DFT (PBEsol) gives a neutral Fe vacancy (site 3 of 3) in HfZrFe4 in P-6m2 (36-atom cell) a mean outward shift of the defect site's first shell of neighbours of -0.022 Å and a largest shift of a host atom of 0.049 Å. DFT (PBEsol) predicts that the neutral V_In defect (next to 1 P and 3 Sb) in In3AlP2Sb2 in R3m, No. 160 (supercell of 32 atoms) has a mean outward shift of the defect site's first shell of neighbours of -0.521 Å and a largest shift of a host atom of 0.581 Å. DFT (PBEsol) predicts that a neutral Si vacancy (site 1 of 4) in TiNbSi4 in Amm2 (30-atom cell) has a mean outward shift of the defect site's first shell of neighbours of -0.059 Å and a largest shift of a host atom of 0.264 Å. DFT (PBE) gives the neutral V_Zn defect in ZnTe (zinc telluride) in Imm2, No. 44 (32-atom supercell at -3% (110) epitaxial strain) a mean outward shift of the defect site's first shell of neighbours of -0.221 Å and a largest shift of a host atom of 0.250 Å. r2SCAN meta-GGA gives a neutral Ir-on-Ni antisite (site 3 of 3) in Ti4IrNi3Si4 in Pm (24-atom cell) a mean outward shift of the defect site's first shell of neighbours of 0.026 Å and a largest shift of a host atom of 0.086 Å. PBE+D3(BJ) predicts that a neutral Se-on-Sb antisite in rhombohedral Sb2Se3 in R-3m (35-atom cell) has a mean outward shift of the defect site's first shell of neighbours of -0.083 Å and a largest shift of a host atom of 0.085 Å. DFT (PBEsol) predicts that a neutral Zr vacancy in PbZr3O4F6 in Fm-3m (28-atom cell) has a mean outward shift of the defect site's first shell of neighbours of 0.143 Å and a largest shift of a host atom of 0.747 Å. DFT (PBEsol) gives a neutral Pd vacancy (next to 10 Ni and 2 Pd) in PdNi in C2/m (24-atom cell) a mean outward shift of the defect site's first shell of neighbours of -0.051 Å and a largest shift of a host atom of 0.092 Å. r2SCAN+D3(BJ) predicts that the neutral V_Si defect in orthorhombic SiS2 (supercell of 36 atoms) has a mean outward shift of the defect site's first shell of neighbours of -0.437 Å and a largest shift of a host atom of 0.928 Å. DFT (PBEsol) predicts that the neutral V_C defect (next to 1 Ti and 5 Zr) in ordered Zr0.8Ti0.2C in C2/m, No. 12 (supercell of 30 atoms) has a mean outward shift of the defect site's first shell of neighbours of 0.087 Å and a largest shift of a host atom of 0.159 Å. DFT (PBE) predicts that the neutral V_N defect in Ge2N2O in Cm, No. 8 (supercell of 30 atoms) has a mean outward shift of the defect site's first shell of neighbours of -0.096 Å and a largest shift of a host atom of 0.270 Å. DFT (PBEsol) predicts that the neutral V_As defect in TaNbAsP in Imm2, No. 44 (supercell of 36 atoms) has a mean outward shift of the defect site's first shell of neighbours of -0.016 Å and a largest shift of a host atom of 0.050 Å. DFT (PBEsol) gives a neutral N vacancy (site 2 of 2) in Ti2HfCN2 in Imm2 (30-atom cell) a mean outward shift of the defect site's first shell of neighbours of 0.076 Å and a largest shift of a host atom of 0.101 Å. PBE+D3(BJ) gives the neutral V_S defect (site 2 of 3) in ordered WS1.5Se0.5 in Pmn21, No. 31 (supercell of 24 atoms) a mean outward shift of the defect site's first shell of neighbours of -0.042 Å and a largest shift of a host atom of 0.064 Å. DFT (PBEsol) gives the neutral V_Si defect in cubic SiP2 (supercell of 24 atoms) a mean outward shift of the defect site's first shell of neighbours of -0.111 Å and a largest shift of a host atom of 0.116 Å. DFT (PBEsol) gives the neutral V_Mg defect (site 3 of 3) in ordered Mg0.5Zn0.5O in P3m1, No. 156 (supercell of 48 atoms) a mean outward shift of the defect site's first shell of neighbours of 0.237 Å and a largest shift of a host atom of 0.256 Å. DFT (PBE) predicts that a neutral Nb-on-Ta antisite in TaNbAl6 in P4/mmm (32-atom cell) has a mean outward shift of the defect site's first shell of neighbours of 0.001 Å and a largest shift of a host atom of 0.003 Å. DFT (PBEsol) predicts that a neutral Zr vacancy (4-fold site) in HfZr3O8 in P-42m (24-atom cell) has a mean outward shift of the defect site's first shell of neighbours of 0.057 Å and a largest shift of a host atom of 0.282 Å. DFT (PBE) predicts that a neutral Sn vacancy in Ag6AlSn in Pmm2 (32-atom cell) has a mean outward shift of the defect site's first shell of neighbours of -0.052 Å and a largest shift of a host atom of 0.084 Å. DFT (PBEsol) predicts that the neutral V_Se defect in wurtzite CdSe (supercell of 36 atoms) has a mean outward shift of the defect site's first shell of neighbours of -0.310 Å and a largest shift of a host atom of 0.747 Å. r2SCAN+D3(BJ) predicts that the neutral V_O defect in HfO2 (hafnium oxide) in P-3m1, No. 164 (supercell of 27 atoms) has a mean outward shift of the defect site's first shell of neighbours of 0.012 Å and a largest shift of a host atom of 0.045 Å. DFT (PBE) gives the neutral Ga_In defect in InGaS3 (indium gallium sulfide) in R32, No. 155 (supercell of 30 atoms) a mean outward shift of the defect site's first shell of neighbours of -0.102 Å and a largest shift of a host atom of 0.127 Å. DFT (PBE) gives the neutral V_Ir defect (site 2 of 4) in Ir-Al compound IrAl in P3m1, No. 156 (32-atom supercell at -3% (0001) epitaxial strain) a mean outward shift of the defect site's first shell of neighbours of -0.039 Å and a largest shift of a host atom of 0.125 Å. DFT (PBE) gives the neutral V_O defect in CdNiO2 (cadmium nickel oxide) in R-3m, No. 166 (supercell of 32 atoms) a mean outward shift of the defect site's first shell of neighbours of -0.061 Å and a largest shift of a host atom of 0.115 Å. DFT (PBEsol) predicts that the neutral V_Sn defect (site 5 of 9) in ordered Sn0.9Si0.1 in Cm, No. 8 (supercell of 30 atoms) has a mean outward shift of the defect site's first shell of neighbours of -0.636 Å and a largest shift of a host atom of 0.720 Å. DFT (PBE) predicts that a neutral Al-on-Ga antisite (site 2 of 3) in Ga3AlAs2Bi2 in P3m1 (32-atom cell) has a mean outward shift of the defect site's first shell of neighbours of -0.013 Å and a largest shift of a host atom of 0.024 Å. r2SCAN meta-GGA predicts that the neutral V_N defect (site 4 of 6) in GaAlB4N6 in Cm, No. 8 (supercell of 36 atoms) has a mean outward shift of the defect site's first shell of neighbours of 0.175 Å and a largest shift of a host atom of 0.573 Å. DFT (PBEsol) gives the neutral V_Fe defect in Fe2B (iron boride) in I4/mcm, No. 140 (supercell of 24 atoms) a mean outward shift of the defect site's first shell of neighbours of -0.035 Å and a largest shift of a host atom of 0.152 Å. r2SCAN meta-GGA gives the neutral V_Al defect (site 1 of 7) in W-Al compound WAl4 in P1, No. 1 (supercell of 30 atoms) a mean outward shift of the defect site's first shell of neighbours of -0.037 Å and a largest shift of a host atom of 0.259 Å. r2SCAN meta-GGA predicts that a neutral N vacancy in NaNCO in R3m (52-atom cell) has a mean outward shift of the defect site's first shell of neighbours of -0.371 Å and a largest shift of a host atom of 0.371 Å. DFT-LDA predicts that a neutral Sn vacancy (site 4 of 4) in SiSn in P1 (32-atom cell) has a mean outward shift of the defect site's first shell of neighbours of -0.625 Å and a largest shift of a host atom of 2.227 Å. DFT (PBEsol) gives the neutral Sn_S defect in Sn3S2Se in P-3m1, No. 164 (supercell of 24 atoms) a mean outward shift of the defect site's first shell of neighbours of 0.036 Å and a largest shift of a host atom of 0.100 Å.